Calculated properties

Calculations on a substitutional indium impurity at the aluminum site (InAl) in corundum (Al$_{2}$O$_{3}$) (net magnetization 1 μB (q = -1), 0 μB (q = -2)) with DD-r2SCAN (remark: one charge is never the lowest (negative U)) yield a (-/2-) thermodynamic transition level above the valence band edge of 8.67 eV and a (-/2-) thermodynamic transition level below the conduction band edge of 1.48 eV. Calculations on a substitutional tellurium impurity at the arsenic site (TeAs) in zinc-blende AlAs (ground-state configuration in each charge state) with HSE06 hybrid DFT (remark: not checked against measurements) yield a defect relaxation volume in charge state +1 at E$_{F}$ = E$_{VBM}$ of 11.2 Å3, a V$_{rel}$ (q = +1, E$_{F}$ = CBM) of 7.8 Å3, a ∂E^f/∂ε$_{biax}$, (001) plane, tensile ε > 0, q = +1, E$_{F}$ = VBM of -56 meV/% and a dE^f/dε under [110] uniaxial tension, charge state +1, E$_{F}$ = E$_{V}$ of -27 meV/%. Calculations on interstitial Y in amorphous W$_{4}$N (initially placed in the largest voids and relaxed, averaged over sites) with PBEsol on r2SCAN geometries (remark: not checked against measurements; a learned potential made the glass) yield a heat of solution relative to bulk Y of 0.51 eV. With PBE0-D3(BJ)/SMD//B3LYP-D4, we obtain for the aqueous-phase reaction of HF with SiF$_{3}$-SiH$_{2}$OH (Si cluster model) that breaks the Si-Si bond (3 additional explicit H₂O, etchant at 1 mol L⁻¹, associative reaction path) (remark: this method missed its lab check) a G(reactant complex) − G(separated reactants) at 25 °C of 18.1 kJ/mol, a Gibbs energy of the first transition state relative to the separated reactants (Si-F forms, Si-O forms and H transfer, 25 °C) of 58.7 kJ/mol, a ΔG$_{IM}$ relative to the sum of the isolated reactants (adduct intermediate, T = 25 °C) of 38.1 kJ/mol, a TS2 free energy relative to the sum of the isolated reactants (Si-Si breaking, transfer of 3 H, T = 25 °C) of 98.7 kJ/mol and a ΔG of the product complex vs. separated reactants (25 °C) of -104.8 kJ/mol. Calculations on a 2-atom Mo cluster on the bare m-WO$_{3}$(001) surface (unreacted with the surface) with r2SCAN+rVV10 (remark: this method missed its lab check; may include a change of the surface itself; an atom lies within the surface) yield a ΔE(upright or heaped − flat-lying) of 0.50 eV. Calculations on Ir migration by the vacancy mechanism in VN (P-6m2) (on V's site, paired with a vacancy of V) with r2SCAN meta-GGA (remark: this method missed its lab check) yield an activation energy for diffusion with a frozen-in vacancy concentration of 2.13 eV. With HSE06 hybrid DFT, we obtain for interstitial O near the interfaces of the Si(001)/SiO$_{2}$/Hf$_{0.5}$Zr$_{0.5}$O$_{2}$ stack (SiO$_{2}$ on the lower Si(001) face, interface 4, 0.1 Å into the Si, bonded to 2 Si for q = 0, to 2 Si for q = -2) (remark: one site in one model; one charge is only metastable; the defect moves or rebonds away from this site; not converged with the cell's size; its depth differs with its charge; this method missed its lab check) a thermodynamic transition level ε(-1/-2) relative to the Si valence band maximum of 1.81 eV, a trap depth below the Si conduction band, -1/-2 transition of -0.68 eV, a Fermi level above the amorphous Hf$_{0.5}$Zr$_{0.5}$O$_{2}$ VBM at which charge states -1 and -2 have equal formation energy of 5.10 eV, an E$_{CBM}$(a-Hf$_{0.5}$Zr$_{0.5}$O$_{2}$) − ε(-1/-2) of 0.21 eV, a Fermi level above the amorphous SiO$_{2}$ VBM at which charge states -1 and -2 have equal formation energy of 5.62 eV and an E$_{CBM}$(a-SiO$_{2}$) − ε(-1/-2) of 1.85 eV. Calculations on the etch step (*N)SiF3 + HF(g) + H2O(g) → *NH + H2O(g) + SiF4(g) (HF breaking the last Si-N back bond, with H2O as the proton's relay; once the site has reacted with 2 HF; the site also has a dative bond) on β-phase Si$_{3}$N$_{4}$(0001) with mixed surface termination, 6.0 NH$_{2}$ plus 6.0 NH per nm² (in-plane supercell area: 1.50 nm2) with ωB97M-V//r2SCAN+rVV10 (remark: not checked against measurements; the reference surface relaxed to a lower form) yield a reaction energy from the separated reactants to the separated products of -0.51 eV, a ΔE from separated reactants to adsorbed products, prior to desorption of -1.91 eV and a total desorption energy of both volatile products of 1.40 eV. Calculations on cleavage along the (210) plane of Mo (Im$\bar{3}$m, #229) (cleaved with a step, in-plane cell dimensions 3.15 × 14.09 Å) with r2SCAN meta-GGA (remark: not checked against measurements; r2SCAN probably overstates the clean faces' magnetism) yield a relaxed W$_{sep}$ (two-surface total, lowest-energy r2SCAN geometry found) of 6.67 J/m2. With ωB97M-V//r2SCAN+rVV10, we obtain for the reaction Hf(C2H5)3* + F* + Zn(C2H5)2(g) → Hf(C2H5)4* + ZnF(C2H5)(g) at the added Hf atom (originally bonded to 6 F) on HfF$_{4}$(100) plus one HfF$_{4}$ unit (in-plane supercell area: 1.52 nm2) (remark: not checked against measurements) a ΔE$_{rxn}$ for the ligand-uptake step of 1.81 eV. Calculations on one N atom on free-standing monolayer H-phase WS$_{2}$ with the closest cross-face pair of S vacancies with transition-state theory on HSE06-D3(BJ) on r2SCAN+rVV10 geometries (remark: not checked against measurements; bonds of the sheet break open; only between two bound sites, not for getting free; leaving the opening costs more; rough, by a factor of ten or more; no tunnelling) yield a common logarithm of the rate per second of passage over the barrier through the sheet, from where it lands, at 25 °C of 7.6 and a common logarithm of the rate per second of passage over the barrier through the sheet, from where it lands, at 400 °C of 10.7. With r2SCAN+rVV10, we obtain for the ligand transfer O* + CH3COCl → O-CO(CH3)* + Cl*, which hands Cl to a top Hf atom (originally bonded to 6 O) on clean ($\bar{1}$11) facet of m-HfO$_{2}$ (in-plane supercell area: 1.31 nm2) (remark: not checked against measurements; no saddle was found; the barrier from the intact adsorbed state is unknown) an energy barrier from the start of the reaction path of 0.00 eV.